Simulation summary

1. K2CdSbH (P21/m), (010) surface, 7.2 Å film: PBEsol computed direct band gap 1.300 eV